[r2SCAN] silicon dangling bond with two Si neighbors and one O neighbor, near the interface between Si(001) and HfSiO₄, 0.7 Å into the Si from interface 1, the upper (001) face of Si against HfSiO4, total charge +1, reaction: Si-H + H in a bond of the channel → bare Si + H2 (remark: one path at one site in one model; the same calculation in HSE06 missed its lab check): energy of the transition state relative to the neutral dangling bond alone, H2 in the gas and a hole at the valence edge of Si = 0.64 eV, energy of the final state relative to the neutral dangling bond alone, H2 in the gas and a hole at the valence edge of Si = -0.01 eV